DFT results

| Crystal | Symmetry | Case | Theory | Computed band gap [eV] | observed |
|---|---|---|---|---|---|
| IrTiMg2K4O6F6 | No. 139 | - | HSE06 | 1.9 | - |
| Au3Ni2LaSb4 | No. 7 | - | r²SCAN+rVV10 | 0.0 | - |
| BeZnSiO4 | No. 24 | - | HSE06 | 6.0 | - |
| Sn2Hg3Ag4Se9 | No. 1 | - | HSE06 | 1.0 | - |
| Be2SiON2 | No. 26 | - | HSE06 | 6.7 | - |
| TlKBr4 | No. 52 | - | HSE06 | 3.1 | - |
| WNiS4 | No. 72 | - | QSGW | 2.8 | - |
| InCuGe2As4 | No. 82 | - | HSE06 with spin-orbit coupling | 0.4 | - |
| MoB2O6 | No. 8 | - | HSE06 | 4.4 | - |
| Ti3S4F | C2/m | - | r²SCAN+rVV10 | 0.0 | - |
| CuFeNbO6 | Pmmm | - | r²SCAN+U | 0.0 | - |
| tungsten triselenide | No. 1 | - | r²SCAN+rVV10 | 0.8 | - |
| Sr2IrO5 | Pna21 | - | HSE06 | 2.0 | - |
| tetragonal sodium thioantimonate | No. 114 | - | HSE06 | 3.2 | - |
| Mn2BaN2 | No. 62 | - | HSE06 | 1.4 | - |
| MnY3O6 | No. 123 | - | r²SCAN+U | 0.0 | - |
| Y2Gd2LaCaKO5Cl6 | No. 8 | - | r2SCAN | 0.8 | - |
| Ti2GaSiN5 | No. 141 | - | r2SCAN | 0.0 | - |
| CoCsBr3 | No. 194 | - | HSE06 | 2.6 | - |
| TiAl2S4 | No. 63 | - | r²SCAN+rVV10 | 0.0 | - |
| bismuth indate | No. 36 | - | HSE06 | 3.0 | - |
| Pb2Sr2Ba3Te4 | No. 166 | - | HSE06 with spin-orbit coupling | 0.3 | - |
| Al3Ni9Mn4B2 | No. 166 | - | r2SCAN | 0.0 | - |
| NbVO5 | Pnma | - | HSE06 | 3.3 | - |
| thiodithiazyl dichloride | No. 4 | no spin | r²SCAN+rVV10 | 1.7 | - |
| MnLaGe | No. 129 | - | r2SCAN | 0.0 | - |
| Sc3B | No. 47 | - | r2SCAN | 0.0 | - |
| Ti2SeS2 | No. 12 | - | r²SCAN+rVV10 | 0.0 | - |
| aluminum nitride | No. 223 | - | HSE06 | 4.0 | AlN (hexagonal): band gap = 6.2 eV (300 K, direct) |
| NiBi6Sr5O12Br6 | No. 38 | - | DD-RSH-CAM with spin-orbit coupling | 4.6 | - |
| AlYCO | No. 186 | - | HSE06 | 2.2 | - |
| Fe3Bi2O7 | No. 4 | - | HSE06 | 2.2 | - |